{"formula": "CaCuAs2O7", "sg": "P2_1/c, #14", "xc": "DFT-r2SCAN", "hole mass (along b) [m_e]": 14, "hole mass (at 2° from c) [m_e]": 15}